Compound & Symmetry & Method & Remark & E_f [eV/atom] & expt. \\
\hline
ordered Ta0.5Nb0.5Te4 & P422, No. 89 & GGA-PBEsol & doubtful: it includes the strain energy of another functional's geometry & -0.29 & - \\
iridium monosilicide & P2_13, No. 198 & PET-MAD-S 1.6 (machine-learned potential) & - & -0.62 & IrSi (Pnma): formation enthalpy = -133.89 kJ/mol \\